Computed values

HSE12 gives the (100) facet of MgZn2S2Te (Imm2) (10.0 Å slab) a conduction band minimum below the vacuum level of 3.03 eV. PBEsol+D3(BJ) gives the (100) facet of BaAl2S4 (I422) (15.3 Å slab) a conduction band minimum below the vacuum level of 2.75 eV. r2SCAN predicts that the (11-20) facet of LiBaAlF6 (P312) (10.3 Å slab) has a conduction band minimum below the vacuum level of 1.31 eV. PBEsol+D3 predicts that a 2D sheet of InGaSe2 (P3m1) (1L) (remark: doubtful) has a conduction band minimum below the vacuum level of 4.28 eV.